Calculated properties

r2SCAN+rVV10 predicts that an inhibitor layer of pivalic acid (bound by tBuCOOH → C5H9O2* + ½ H2) on clean (100) surface of TiN (1.78 nm² surface unit cell, packing density 0.6 molecules/nm²) (remark: its electronic state is in doubt) has a fraction of the surface covered by the molecules' van der Waals spheres of 0.17, a diameter of the widest opening of 12.2 Å and a mean height of the molecules' top atoms above the surface of 5.8 Å.

r2SCAN+rVV10 gives an inhibitor layer of benzenethiol (bound by PhSH + OH* → C6H5S* + H2O) on amorphous Al2O3 surface with an OH density of 7.2 nm⁻² (1.11 nm² surface unit cell, packing density 0.9 molecules/nm²) (remark: one patch of a glass that a learned potential made; the slab has a lower form) a fraction of the surface covered by the molecules' van der Waals spheres of 0.36, a diameter of the widest opening of 7.2 Å and a mean height of the molecules' top atoms above the surface of 2.2 Å.

r2SCAN+rVV10 predicts that an inhibitor layer of trichloro(propyl)silane (bound by Si(nPr)Cl3 + H* → SiC3H7Cl2* + HCl) on amorphous SiO2 surface with an OH density of 4.1 nm⁻² (1.45 nm² surface unit cell, packing density 0.7 molecules/nm²) (remark: one patch of a glass that a learned potential made; the slab has a lower form; this layer may not form) has a fraction of the surface covered by the molecules' van der Waals spheres of 0.26, a diameter of the widest opening of 8.8 Å and a mean height of the molecules' top atoms above the surface of 3.3 Å.

r2SCAN+rVV10 predicts that an inhibitor layer of N,N-dimethylaniline (bound by PhNMe2 → C8H10N* + ½ H2) on bare W(110) (1.48 nm² cell, 0.7 molecules per nm²) has a fraction of the surface covered by the molecules' van der Waals spheres of 0.33, a diameter of the widest opening of 7.1 Å and a mean height of the molecules' top atoms above the surface of 4.2 Å.

r2SCAN+rVV10 predicts that a full inhibitor layer of 1,2-ethanedithiol (bound by ethanedithiol + OH* → C2H5S2* + H2O) on amorphous HfO2 surface with an OH density of 6.7 nm⁻² (1.19 nm² surface unit cell, packing density 3.3 molecules/nm²) (remark: one patch of a glass that a learned potential made; some protons have moved; the full layer is unfavourable at 200 °C and 100 Pa) has a fraction of the surface covered by the molecules' van der Waals spheres of 0.84, a diameter of the widest opening of 2.3 Å and a mean height of the molecules' top atoms above the surface of 2.9 Å.

r2SCAN+rVV10 gives an inhibitor layer of (3-aminopropyl)triethoxysilane (bound by APTES → SiC9H22NO3* + H*, opening a bond of the surface) on amorphous Si3N4 with 4.3 NH2 and 4.3 NH per nm² (1.16 nm² cell, 0.9 molecules per nm²) (remark: one patch of a glass that a learned potential made; sensitive to the site; the slab has a lower form; this layer may not form) a fraction of the surface covered by the molecules' van der Waals spheres of 0.55, a diameter of the widest opening of 5.6 Å and a mean height of the molecules' top atoms above the surface of 7.1 Å.

r2SCAN+rVV10 gives an inhibitor layer of aniline (bound by aniline + OH* → C6H6N* + H2O) on hydroxylated (-111) surface of monoclinic ZrO2, with 4.5 bridging OH groups per nm² (1.33 nm² surface unit cell, packing density 0.8 molecules/nm²) a fraction of the surface covered by the molecules' van der Waals spheres of 0.26, a diameter of the widest opening of 7.8 Å and a mean height of the molecules' top atoms above the surface of 3.3 Å.

r2SCAN+rVV10 predicts that an inhibitor layer of butylsilane (bound by SiH3(nBu) → SiC4H10* + H2) on clean (0001) surface of ruthenium (1.57 nm² surface unit cell, packing density 0.6 molecules/nm²) (remark: some protons have moved) has a fraction of the surface covered by the molecules' van der Waals spheres of 0.22, a diameter of the widest opening of 8.8 Å and a mean height of the molecules' top atoms above the surface of 4.9 Å.

r2SCAN+rVV10 predicts that an inhibitor layer of FC6H4NH2 (bound by FC6H4NH2 → C6H5NF* + ½ H2) on clean (111) surface of copper (1.48 nm² surface unit cell, packing density 0.7 molecules/nm²) has a fraction of the surface covered by the molecules' van der Waals spheres of 0.26, a diameter of the widest opening of 8.1 Å and a mean height of the molecules' top atoms above the surface of 3.8 Å.